Calculated properties

ScHfSe3 (C2/m) was studied in r²SCAN, where its width of hyperbolic range equals 0.25 eV and its mean interband ε2 from 800 to 2500 nm equals 3.2.
Within r2SCAN+rVV10 shifted to the HSE06 gap, SiH2Cl2 (Fdd2) is found to have an onset of direct absorption at 1 per μm of 7.34 eV, a calculated onset above band gap of 0.75 eV, an onset of direct absorption at 10 per μm of 7.60 eV, a direct absorption at 589 nm of 0.00 per μm and an efficiency of an ideal solar cell 0.5 μm thick by direct absorption of 0.0 %.
Within r²SCAN, recoil-free γ-ray resonance absorption by europium-151 in LiEu(SO4)2 (P-4n2) is found to have an isomer shift against EuF3 (Eu) of -1.5 mm/s.
Ca6IrZn2 (P21/c) was studied in r²SCAN, where its states at the Fermi level per eV per atom of its element (Ca 3d) equals 0.46, its states at the Fermi level per eV per atom of its element (Ir 5d) equals 0.19 and its states at the Fermi level per eV per atom of its element (Zn 3d) equals 0.003.
Within r2SCAN+rVV10, BiMnSn2Se5 (Cmc21) is found to have a field gradient Vzz (Bi) of 6.44 ×10²¹ V/m², a field gradient's asymmetry (Bi) of 0.65, a quadrupole coupling size (Bi) of 65.7 MHz, a highest NQR line (Bi) of 10.6 MHz, a field gradient Vzz (Mn) of -3.32 ×10²¹ V/m² and a field gradient's asymmetry (Mn) of 0.39.
Within r2SCAN+rVV10 shifted to the HSE06 gap, Li2SrCaSb2 (P-3m1) is found to have a refractive index at long wavelengths of 2.95, an electronic permittivity of 8.70, a refractive index at 589 nm of 3.57, a birefringence at long wavelengths of 0.150, a birefringence at 589 nm of 0.066 and an onset of direct absorption at 1 per μm of 1.68 eV.
Within r²SCAN, BaCu4Sb2 (R-3m) is found to have a calculated band gap with spin-orbit coupling of 0.00 eV.
Within r²SCAN, Mg2Pd4BiSb (R-3m) is found to have a states at Fermi level with spin-orbit coupling of 0.33 per eV per atom.
Within r²SCAN, CuAu3In (Pmmn) is found to have a formation energy of -0.09 eV/atom.
Within r²SCAN, CaNiCu2 (R-3m) is found to have a mean Bader charge (Ca) of 1.40 e, a mean Bader charge (Ni) of -0.47 e and a mean Bader charge (Cu) of -0.47 e.
Within r²SCAN, CuAuSe2S2 (P21/m) is found to have a hole mass (along b) of 0.44 m_e, a hole mass (at 10° from a) of 0.72 m_e and a hole mass (at 10° from the normal to the ab plane) of 1.5 m_e.
Within r²SCAN, Ca2NiRh4B4 (Fmmm) is found to have a shear modulus of 95.1 GPa, a Young's modulus of 239 GPa, a Poisson ratio of 0.26, a density of 6.88 g/cm³, a hydrostatic bulk modulus of 158 GPa and a universal anisotropy index of 0.38.